Calculated properties

When the reaction Rh(C2H4)2(acac)* + O* → Rh(CH3C(O)CHC(CH2)O)(C2H4)2* + OH* on Rh(100) (acac: acetylacetonate) is calculated with harmonic transition-state theory on optB88-vdW//rev-vdW-DF2 (remark: the same calculation in rev-vdW-DF2 missed its lab check on barriers), the log10 of the forward rate constant in s⁻¹ (200 °C, per site at unit coverages) is 2.9, the log10 of the forward rate constant in s⁻¹ (300 °C, per site at unit coverages) is 4.6, the log10 of the forward rate constant in s⁻¹ (400 °C, per site at unit coverages) is 5.7 and the log10 of the backward rate constant in s⁻¹ (300 °C, per site at unit coverages) is -1.2.
We ran harmonic transition-state theory on r²SCAN+rVV10//rev-vdW-DF2 on HI* → H* + I* on C2H5-precovered Ru(0001) (5.9 C2H5/nm²) (supercell area of 1.02 nm²) (remark: the same calculation in rev-vdW-DF2 missed its lab check on clean surfaces' barriers; the barrier may be too low, as DFT didn't follow the whole path) and found that its log10 of the forward rate constant in s⁻¹ (200 °C) is 12.0, its log10 of the forward rate constant in s⁻¹ (300 °C) is 12.0, its log10 of the forward rate constant in s⁻¹ (400 °C) is 12.0, its log10 of the backward rate constant in s⁻¹ (300 °C, per site at unit coverages) is -7.1 and its log10 of the reaction probability per collision from the gas (300 °C, if the layer doesn't block it) is -0.6.
When the reaction Ni(CH3N(CH2)CH2CH(CH3)O)(dmap)* → Ni(dmap)* + CH3N(CH2)CH2CH(CH3)O* on Ni(111) (dmap: 1-dimethylamino-2-propoxide) is calculated with harmonic transition-state theory on r²SCAN+rVV10//rev-vdW-DF2 (remark: the same calculation in rev-vdW-DF2 missed its lab check on barriers; its magnetic state may differ from rev-vdW-DF2's; the barrier may be too low, as DFT didn't follow the whole path), the log10 of the forward rate constant in s⁻¹ (200 °C) is 5.9, the log10 of the forward rate constant in s⁻¹ (300 °C) is 7.1 and the log10 of the forward rate constant in s⁻¹ (400 °C) is 8.0.
We ran harmonic transition-state theory on r²SCAN+rVV10//rev-vdW-DF2 on the reaction Ir(CH2CHCH2)(CO)3* + O* → Ir(CH2CHCH)(CO)3* + OH* on Ir(211) precovered with 7.7 O per nm² (1.82 nm² cell) (remark: the same calculation in rev-vdW-DF2 missed its lab check on clean surfaces' barriers; an adsorbed state may be short-lived; it may split as it lands; only an estimate, as no saddle converged; may be too fast, as any rise to the separated fragments isn't counted) and found that its log10 of the forward rate constant in s⁻¹ (200 °C, per site at unit coverages) is 4.1, its log10 of the forward rate constant in s⁻¹ (300 °C, per site at unit coverages) is 5.7 and its log10 of the forward rate constant in s⁻¹ (400 °C, per site at unit coverages) is 6.8.
When the reaction Al(Cp)* → Al* + (Cp)* on Al-terminated Ni2Al3(10-11) is calculated with harmonic transition-state theory on RPBE//rev-vdW-DF2, the log10 of the forward rate constant in s⁻¹ (200 °C) is 5.4, the log10 of the forward rate constant in s⁻¹ (300 °C) is 6.5, the log10 of the forward rate constant in s⁻¹ (400 °C) is 7.3, the log10 of the backward rate constant in s⁻¹ (300 °C, per site at unit coverages) is 5.7 and the log10 of the reaction probability per collision from the gas (300 °C) is 0.0.
We ran harmonic transition-state theory on RPBE//rev-vdW-DF2 on the SiHCl3* → SiHCl2* + Cl* step on Si-terminated NbSi2(10-12) at a N(CH3)2 precoverage of 3.9 nm⁻² (supercell area of 1.53 nm²) (remark: the barrier may be too low, as DFT didn't follow the whole path; the reactant is unbound in this method, so this means little) and found that its log10 of the forward rate constant in s⁻¹ (200 °C) is -8.4, its log10 of the forward rate constant in s⁻¹ (300 °C) is -4.7 and its log10 of the forward rate constant in s⁻¹ (400 °C) is -2.1.
We ran harmonic transition-state theory on optB88-vdW//rev-vdW-DF2 on Al(CH3)ClF* splitting into AlClF* and CH3* on the (110) facet of D0₂₃-ZrAl3, Al-terminated (remark: the same calculation in rev-vdW-DF2 missed its lab check on barriers) and found that its log10 of the forward rate constant in s⁻¹ (200 °C) is 8.3, its log10 of the forward rate constant in s⁻¹ (300 °C) is 9.0, its log10 of the forward rate constant in s⁻¹ (400 °C) is 9.5, its log10 of the backward rate constant in s⁻¹ (300 °C, per site at unit coverages) is 12.1 and its log10 of the reaction probability per collision from the gas (300 °C) is 0.0.
When the decomposition Al(C2H5)2I* → Al(C2H5)I* + C2H5* on θ-CuAl2(101) with Al/Cu termination is calculated with harmonic transition-state theory on RPBE//rev-vdW-DF2 (remark: a bond is so stretched that an adsorbate may be little more than its pieces; the barrier may be far too high, as the path may not begin at the reactant's lowest pose; no saddle was found on the path), the log10 of the forward rate constant in s⁻¹ (200 °C) is 7.8, the log10 of the forward rate constant in s⁻¹ (300 °C) is 8.7 and the log10 of the forward rate constant in s⁻¹ (400 °C) is 9.4.
When the reaction RuO3* → RuO2* + O* on Al/Ru-terminated RuAl(110) is calculated with harmonic transition-state theory on r²SCAN+rVV10//rev-vdW-DF2 (remark: the same calculation in rev-vdW-DF2 missed its lab check on barriers; the barrier may be far too high, as the top wasn't joined to the reactant; no saddle, as the path falls straight to the products; the slab's lower magnetic state isn't used), the log10 of the forward rate constant in s⁻¹ (200 °C) is 11.4, the log10 of the forward rate constant in s⁻¹ (300 °C) is 11.5, the log10 of the forward rate constant in s⁻¹ (400 °C) is 11.6, the log10 of the backward rate constant in s⁻¹ (300 °C, per site at unit coverages) is 4.3 and the log10 of the reaction probability per collision from the gas (300 °C) is 0.0.
When CH3N(CH3)CH2CHN(CH3)CH3* → CH3N(CH3)CH2CH* + N(CH3)2* on the Ni/Si-terminated NiSi(010) surface (b < a < c) is calculated with harmonic transition-state theory on optB88-vdW//rev-vdW-DF2 (remark: the same calculation in rev-vdW-DF2 missed its lab check on barriers), the log10 of the forward rate constant in s⁻¹ (200 °C) is 7.1, the log10 of the forward rate constant in s⁻¹ (300 °C) is 8.2, the log10 of the forward rate constant in s⁻¹ (400 °C) is 9.1 and the log10 of the backward rate constant in s⁻¹ (300 °C, per site at unit coverages) is -0.2.
When the decomposition (CH3)2NNH2* → N(CH3)2* + NH2* at 2.3 (Cp) nm⁻² precoverage on Mo(110) (supercell area of 1.75 nm²) is calculated with harmonic transition-state theory on r²SCAN+rVV10//rev-vdW-DF2 (remark: the same calculation in rev-vdW-DF2 missed its lab check on clean surfaces' barriers; may be too fast, as any rise to the separated fragments isn't counted), the log10 of the forward rate constant in s⁻¹ (200 °C) is 10.7, the log10 of the forward rate constant in s⁻¹ (300 °C) is 11.2 and the log10 of the forward rate constant in s⁻¹ (400 °C) is 11.5.
When the reaction Ti(CH3)2Cp2* → Ti(CH2)(CH3)Cp2* + H* on Si-terminated C54-TiSi2(111) precovered with 3.9 N(CH3)2 per nm² (supercell area of 1.82 nm²) is calculated with harmonic transition-state theory on optB88-vdW//rev-vdW-DF2 (remark: the same calculation in rev-vdW-DF2 missed its lab check on clean surfaces' barriers; the barrier may be too high, as the path starts above the reactants' lowest state; the layer rearranges into a higher form than its reference, and a lower one may exist; the search may have missed a lower arrangement of the layer; only an estimate, as no saddle converged; may be too fast, as any rise to the separated fragments isn't counted), the log10 of the forward rate constant in s⁻¹ (200 °C) is -11.1, the log10 of the forward rate constant in s⁻¹ (300 °C) is -7.2, the log10 of the forward rate constant in s⁻¹ (400 °C) is -4.5 and the log10 of the reaction probability per collision from the gas (300 °C, if the layer doesn't block it) is -18.4.
We ran harmonic transition-state theory on rev-vdW-DF2 on Si3H8* → SiH3SiH2* + SiH3* on F-precovered, Si-terminated TaSi2(10-12) (15.7 F/nm²) (supercell area of 1.53 nm²) (remark: this method missed its lab check on clean surfaces' barriers; the surface itself rearranges; the layer rearranges into a lower form than its reference; an adsorbed state may be short-lived; it may split as it lands; the layer has a lower arrangement that the search missed; counts from the reactant's rearranged layer; the search may have missed a lower arrangement of the layer; may include a further rebuilding of the surface; no saddle, and the path may rise further) and found that its log10 of the forward rate constant in s⁻¹ (200 °C) is -12.9, its log10 of the forward rate constant in s⁻¹ (300 °C) is -8.1 and its log10 of the forward rate constant in s⁻¹ (400 °C) is -4.7.
When the surface reaction Hf(NH)F(ads) → Hf(HF)N(ads) on HfN(100) with Hf/N termination is calculated with harmonic transition-state theory on r²SCAN+rVV10//rev-vdW-DF2 (remark: the same calculation in rev-vdW-DF2 missed its lab check on barriers; probably too high; no saddle, and the path may rise further; a reactant or product has no intact minimum), the log10 of the forward rate constant in s⁻¹ (200 °C) is -20.0, the log10 of the forward rate constant in s⁻¹ (300 °C) is -13.9 and the log10 of the forward rate constant in s⁻¹ (400 °C) is -9.7.
We ran harmonic transition-state theory on optB88-vdW//rev-vdW-DF2 on the reaction Rh(CH2CHCH2)(CO)2* → Rh(CH2CHCH)(CO)2* + H* on Si-terminated MnP-type RhSi(011) (axes b < a < c) precovered with 3.8 N(CH3)2 per nm² (supercell area of 1.58 nm²) (remark: the same calculation in rev-vdW-DF2 missed its lab check on clean surfaces' barriers; may be too fast, as any rise to the separated fragments isn't counted) and found that its log10 of the forward rate constant in s⁻¹ (200 °C) is -4.2, its log10 of the forward rate constant in s⁻¹ (300 °C) is -1.0, its log10 of the forward rate constant in s⁻¹ (400 °C) is 1.2 and its log10 of the reaction probability per collision from the gas (300 °C, if the layer doesn't block it) is -3.5.
When the reaction HI* + O* → OH* + I* on Al/Cu-terminated η2-CuAl(001) (axes b < c < a) is calculated with harmonic transition-state theory on RPBE//rev-vdW-DF2, the log10 of the forward rate constant in s⁻¹ (200 °C, per site at unit coverages) is 9.1, the log10 of the forward rate constant in s⁻¹ (300 °C, per site at unit coverages) is 9.8, the log10 of the forward rate constant in s⁻¹ (400 °C, per site at unit coverages) is 10.3 and the log10 of the backward rate constant in s⁻¹ (300 °C, per site at unit coverages) is -3.5.
We ran harmonic transition-state theory on RPBE//rev-vdW-DF2 on the surface reaction AlH(CH3)2(ads) → Al(CH3)2(ads) + H(ads) on Al/Ir-terminated IrAl(110) initially covered with CH2CHCH2 at 2.9 per nm² (supercell area of 1.02 nm²) (remark: an earlier saddle may be higher) and found that its log10 of the forward rate constant in s⁻¹ (200 °C) is -0.7, its log10 of the forward rate constant in s⁻¹ (300 °C) is 1.8, its log10 of the forward rate constant in s⁻¹ (400 °C) is 3.5, its log10 of the backward rate constant in s⁻¹ (300 °C, per site at unit coverages) is 0.9 and its log10 of the reaction probability per collision from the gas (300 °C, if the layer doesn't block it) is -2.3.
When the reaction Mo(NH3)Cp2* → MoCp2* + NH3* on Mo/N-terminated β-Mo2N(001) is calculated with harmonic transition-state theory on RPBE//rev-vdW-DF2 (remark: an adsorbate's ring lies on the surface, and has nearly left its metal; the barrier may be far too high, as the path may not begin at the reactant's lowest pose), the log10 of the forward rate constant in s⁻¹ (200 °C) is 9.3, the log10 of the forward rate constant in s⁻¹ (300 °C) is 9.9 and the log10 of the forward rate constant in s⁻¹ (400 °C) is 10.3.
We ran harmonic transition-state theory on r²SCAN+rVV10//rev-vdW-DF2 on the reaction W((CH3)3CN)2(N(CH3)2)2* → W((CH3)3CN)2(CH3NCH2)(N(CH3)2)* + H* on Si-terminated tetragonal WSi2(112) (remark: the same calculation in rev-vdW-DF2 missed its lab check on barriers) and found that its log10 of the forward rate constant in s⁻¹ (200 °C) is -5.3, its log10 of the forward rate constant in s⁻¹ (300 °C) is -2.0, its log10 of the forward rate constant in s⁻¹ (400 °C) is 0.3 and its log10 of the backward rate constant in s⁻¹ (300 °C, per site at unit coverages) is -4.1.
When the loss of one Cl atom from adsorbed SiCl2CH3 to the Co/Si-terminated CoSi2(110) surface, leaving SiClCH3* and Cl* is calculated with harmonic transition-state theory on RPBE//rev-vdW-DF2, the log10 of the forward rate constant in s⁻¹ (200 °C) is 9.7, the log10 of the forward rate constant in s⁻¹ (300 °C) is 10.1, the log10 of the forward rate constant in s⁻¹ (400 °C) is 10.4 and the log10 of the backward rate constant in s⁻¹ (300 °C, per site at unit coverages) is 10.4.
We ran harmonic transition-state theory on rev-vdW-DF2 on the reaction Al(acac)Cl* → AlCl* + acac* on Al-terminated NiAl(100) (acac: acetylacetonate) (remark: this method missed its lab check on barriers; the saddle has no imaginary mode on a rigid slab) and found that its log10 of the forward rate constant in s⁻¹ (200 °C) is 3.4, its log10 of the forward rate constant in s⁻¹ (300 °C) is 5.2, its log10 of the forward rate constant in s⁻¹ (400 °C) is 6.5 and its log10 of the backward rate constant in s⁻¹ (300 °C, per site at unit coverages) is 5.6.
When the splitting of surface-bound CoH(PF3)4 into surface-bound Co(PF3)4 and H on the Co/Si-terminated (100) face of CoSi already carrying 6.4 adsorbed chlorine atoms per square nanometer (supercell area of 1.56 nm²) is calculated with harmonic transition-state theory on r²SCAN+rVV10//rev-vdW-DF2 (remark: the same calculation in rev-vdW-DF2 missed its lab check on clean surfaces' barriers; the slab's lower magnetic state isn't used; may be too fast, as any rise to the separated fragments isn't counted), the log10 of the forward rate constant in s⁻¹ (200 °C) is -1.1, the log10 of the forward rate constant in s⁻¹ (300 °C) is 1.1, the log10 of the forward rate constant in s⁻¹ (400 °C) is 2.7 and the log10 of the reaction probability per collision from the gas (300 °C, if the layer doesn't block it) is -11.9.
We ran harmonic transition-state theory on rev-vdW-DF2 on the reaction Al(CH3)* → Al* + CH3* on Al-terminated Al3Ta(110) precovered with 9.3 C per nm² (supercell area of 1.4 nm²) (remark: this method missed its lab check on clean surfaces' barriers; the surface itself rearranges; the layer rearranges into a lower form than its reference; the layer has a lower arrangement that the search missed; counts from the reactant's rearranged layer; the top may be too high, as its layer is in a higher form than the reactant's; the search may have missed a lower arrangement of the layer; may include a further rebuilding of the surface) and found that its log10 of the forward rate constant in s⁻¹ (200 °C) is 12.2, its log10 of the forward rate constant in s⁻¹ (300 °C) is 12.2 and its log10 of the forward rate constant in s⁻¹ (400 °C) is 12.2.
When the reaction Mo(cyclo[CCHCHCHCH])(Cp)* → Mo(Cp)* + cyclo[CCHCHCHCH]* on Si-terminated Mo5Si3(110) is calculated with harmonic transition-state theory on r²SCAN+rVV10//rev-vdW-DF2 (remark: the same calculation in rev-vdW-DF2 missed its lab check on barriers), the log10 of the forward rate constant in s⁻¹ (200 °C) is 2.9, the log10 of the forward rate constant in s⁻¹ (300 °C) is 4.7, the log10 of the forward rate constant in s⁻¹ (400 °C) is 5.9 and the log10 of the backward rate constant in s⁻¹ (300 °C, per site at unit coverages) is 3.0.
We ran harmonic transition-state theory on r²SCAN+rVV10//rev-vdW-DF2 on the reaction Ir(C2H4)2(Cp)* → Ir(C2H4)(Cp)* + C2H4* on Si-terminated IrSi(011) (axes b < a < c) (remark: the same calculation in rev-vdW-DF2 missed its lab check on barriers; the saddle has no imaginary mode on a rigid slab) and found that its log10 of the forward rate constant in s⁻¹ (200 °C) is 6.4, its log10 of the forward rate constant in s⁻¹ (300 °C) is 8.0, its log10 of the forward rate constant in s⁻¹ (400 °C) is 9.2, its log10 of the backward rate constant in s⁻¹ (300 °C, per site at unit coverages) is -3.3 and its log10 of the reaction probability per collision from the gas (300 °C) is 0.0.
When the reaction Ni(CH2CHCH2)(Cp)* → Ni(cyclo[CCHCHCHCH])(CH2CHCH2)* + H* on Si-terminated NiSi2(111) precovered with 5.2 CH3 per nm² (supercell area of 1.15 nm²) is calculated with harmonic transition-state theory on r²SCAN+rVV10//rev-vdW-DF2 (remark: the same calculation in rev-vdW-DF2 missed its lab check on clean surfaces' barriers; only an estimate, as no saddle converged; may be too fast, as any rise to the separated fragments isn't counted), the log10 of the forward rate constant in s⁻¹ (200 °C) is 5.7, the log10 of the forward rate constant in s⁻¹ (300 °C) is 7.1, the log10 of the forward rate constant in s⁻¹ (400 °C) is 8.1 and the log10 of the reaction probability per collision from the gas (300 °C, if the layer doesn't block it) is -4.6.